DFT results

crystal  case  method  lowest unoccupied level of the slab (after the step, with any gaseous product gone, relative to vacuum) [eV]
α-cristobalite SiO2(101) at a hydroxyl coverage of 4.9 nm⁻² (one OH per silanol Si)  reaction O-SiH3* + AcOH → O-SiH2(OAc)* + H2 (co-reactant's ligand exchange; following O-H* + SiH3(NiPr2) → O-SiH3* + HNiPr2; the grafted Si is bonded to one O of the surface), cell area 1.63 nm²  HSE06-D3(BJ)//r2SCAN+rVV10  -1.48